Calculated properties

According to r2SCAN+rVV10, a periodic (100) heterostructure of rutile-structured TiO₂ and ZrO₂ (layer thicknesses of 7 and 1 cation planes, stress-free P2 structure) (remark: not checked against measurements; the rutile cell can't hold a distortion that may lower it) has a relative contribution of O orbitals to the VB edge of 0.98 and a Ti contribution to the conduction band minimum of 0.95.